Simulation summary

Q: What does MS-B86bl give for Sr4RhAu [Pmmn] (2 + 2 superlattice)?
A: The theoretical band gap is 0.00 eV.

Task: estimate the HSE06+D3 result for a sheet of Sb2S2Te (two layers, parallel, S over S).
Answer: theoretical band gap 1.42 eV

Q: What does HISS give for CsNiS2 [R-3m]?
A: The theoretical band gap is 0.00 eV.

Q: What does HISS give for Cu6TiIn [Pmm2] (1 + 1 superlattice)?
A: The theoretical band gap is 0.00 eV.

Task: estimate the HSE06 hybrid DFT result for Ta3Zn [Pm-3n].
Answer: theoretical band gap 0.00 eV

Task: estimate the PBEsol+D3 result for Rb2CuAuC4 [P4/mmm] ((3+3) SL).
Answer: theoretical band gap 1.74 eV

Q: What does rev-vdW-DF2 give for HfTiBr3Cl3 [P-31m] ((2+2) SL)?
A: The theoretical band gap is 0.00 eV.

Task: estimate the WC result for NaAgCdSeS [P3m1] ((1+1) SL).
Answer: theoretical band gap 0.00 eV

When YGe2 (Cc (tetragonal), I41/amd) is measured, the band gap is 0 eV (a metal, no gap).
Q: What does DFT-LDA give for YGe2 [P6/mmm]?
A: The theoretical band gap is 0.00 eV.

Task: estimate the v2-sregTM result for TiNb4In [Amm2].
Answer: theoretical band gap 0.00 eV

Task: estimate the MS-PBEl result for MgHfZrPd [P4mm].
Answer: theoretical band gap 0.00 eV

Task: estimate the r2SCAN meta-GGA result for BaSrCaMg [P4mm] (1 + 1 superlattice).
Answer: theoretical band gap 0.00 eV

Task: estimate the sX-LDA result for In2Se2TeS [Cm] ((1+1) SL).
Answer: theoretical band gap 0.53 eV

In the lab, CdTe (phase not stated) shows a band gap of 1.5 eV (rounded value).
Q: What does HSE06 hybrid DFT give for rock-salt CdTe?
A: The theoretical band gap is 0.00 eV.

Q: What does GGA-PBEsol give for MoAu3 [I4/mmm]?
A: The theoretical band gap is 0.00 eV.

Task: estimate the HSE06 hybrid DFT result for Ta2Zr2In2AlGa [P4mm] ((3+3) SL).
Answer: theoretical band gap 0.00 eV